## moganite (SiO2) [C2/c], +2% uniaxial strain along [001]
r2SCAN results
first-shell Si bond distance (max.): 1.623 Å
mean lateral strain ε_lat: -0.176 %

## PdNi3Ge2Si2 [Pm], biaxial ε∥ = +2.4%, (100) plane
PBEsol results
first-shell Si bond distance (max.): 2.851 Å
out-of-plane strain ε⊥ for the (100) orientation: -2.220 %

## FeB-type TiSi, at a pressure of 10 GPa
PBE results
first-shell Si bond distance (max.): 2.711 Å
relative volume variation: -5.909 %

## ordered Si0.5Ge0.5 [Pmma]
PBE results
first-shell Si bond distance (max.): 2.424 Å

## ordered Ge0.8Si0.2 [Imma], biaxial ε∥ = -1.5%, (001) plane
PBEsol results
first-shell Si bond distance (max.): 2.398 Å
out-of-plane strain ε⊥ for the (001) orientation: 1.151 %

## IrPtGeSi [Pm], -1.5% biaxial strain in the (001) plane
PBE results
first-shell Si bond distance (max.): 2.884 Å
out-of-plane strain ε⊥ for the (001) orientation: 1.538 %

## TiTaSiGe [Pmmm], -4.5% biaxial strain in the (001) plane
PBEsol results
first-shell Si bond distance (max.): 2.990 Å
out-of-plane strain ε⊥ for the (001) orientation: 5.169 %

## TiPdSi2 [Pmc21], biaxial ε∥ = +1%, (010) plane
PBE results
first-shell Si bond distance (max.): 2.878 Å
out-of-plane strain ε⊥ for the (010) orientation: -1.321 %